Simulation summary

PBEsol predicts that the Ho-Pt-Al compound HoPtAl2 (Cmcm) (partner: Mg(0001), face: (1 1 2)) has a PBEsol-calculated adhesion work with the magnesium (0001) surface of 1.71 J/m2.